Calculated properties

PET-MAD-S 1.6+D3(BJ) (machine-learned potential) predicts that Cs3PS4 (I-43m) has a cell volume per atom of 35.1 Å³ per atom.